According to DFT (PBEsol), spinel ZnIn2O4 (Fd-3m) has a net magnetic moment of 0.00 μB/atom.
According to DFT (PBEsol), Sr7Al16GeSi16O64 (P1) has a net magnetic moment of 0.00 μB/atom.
At the DFT-LDA level, the tantalum germanide Ta2Ge (Pnma) shows a net magnetic moment of 0.00 μB/atom.
According to r2SCAN meta-GGA, Bi15Zr16SbO56 (R-3m) has a net magnetic moment of 0.00 μB/atom.
At the HSE06 hybrid DFT level, antifluorite Mg2Ge (Fm-3m) shows a net magnetic moment of 0.00 μB/atom.
At the r2SCAN meta-GGA level, UPt3 (Pm-3m) shows a net magnetic moment of 0.55 μB/atom.
At the r2SCAN+rVV10 level, SnTaSe2 (P-6m2) shows a net magnetic moment of 0.00 μB/atom.
According to r2SCAN meta-GGA, the manganese scandium oxide MnSc3O6 (R-3) (remark: the magnetic order is undecided) has a net magnetic moment of 0.40 μB/atom.
At the HSE06+D3 level, CdI2-type SiS2 shows a net magnetic moment of 0.00 μB/atom.
According to DFT (PBEsol), the tantalum iron germanide TaFeGe (Pnma) has a net magnetic moment of 0.00 μB/atom.
At the r2SCAN meta-GGA level, the barium rhodium antimonide BaRh3Sb2 (C2/m) shows a net magnetic moment of 0.00 μB/atom.
According to r2SCAN meta-GGA, the scandium rhodium germanide ScRhGe (P-62m) has a net magnetic moment of 0.00 μB/atom.
At the r2SCAN meta-GGA level, the scandium mercury nitride Sc3HgN (Pm-3m) shows a net magnetic moment of 0.00 μB/atom.
At the r2SCAN meta-GGA level, VTe7S8O32 (P1) (remark: the magnetic order is undecided) shows a net magnetic moment of 0.02 μB/atom.
According to r2SCAN+rVV10, Be2Sn2As3P (C2) has a net magnetic moment of 0.00 μB/atom.
According to r2SCAN meta-GGA, Ti2Nb2GaC3 (P63/mmc) has a net magnetic moment of 0.00 μB/atom.
According to r2SCAN meta-GGA, SrCaMgSi2O7 (P21) has a net magnetic moment of 0.00 μB/atom.
According to r2SCAN meta-GGA, the zirconium ruthenium tin silicide Zr30RuSn18Si5 (R-3m) has a net magnetic moment of 0.00 μB/atom.
At the DFT (PBEsol) level, intermetallic Sr3Cu8Sn4 (P63mc) shows a net magnetic moment of 0.00 μB/atom.
At the HSE06 hybrid DFT level, SrGaN (P4/nmm) shows a net magnetic moment of 0.00 μB/atom.
At the r2SCAN meta-GGA level, the magnesium hafnium nitride MgHf2N3 (C2/m) shows a net magnetic moment of 0.00 μB/atom.
At the rev-vdW-DF2 level, Ga8Ge3SbBr32 (C2/m) (remark: the magnetic order is undecided) shows a net magnetic moment of 0.02 μB/atom.
According to r2SCAN meta-GGA, intermetallic UFeZn2 (P21/m) has a net magnetic moment of 0.00 μB/atom.
At the r2SCAN+U level, Li3W4O4(PO4)5 (Cc) (remark: the magnetic order is undecided) shows a net magnetic moment of 0.11 μB/atom.